Q: What does r2SCAN give for a ZrPd6Zn(100) slab (P4/mmm)?
A: The work function is 4.67 eV.